According to DFT (PBEsol), tetragonal ordered Hf$_{0.5}$Zr$_{0.5}$Si$_{0.5}$Ge$_{0.5}$O$_{4}$ (I$\bar{4}$, #82) (remark: doubtful: it includes the strain energy of another functional's geometry) has a mixing enthalpy with respect to I$\bar{4}$ HfZrGe$_{2}$O$_{8}$ and I$\bar{4}$ HfZrSi$_{2}$O$_{8}$ of 5.386 meV per atom.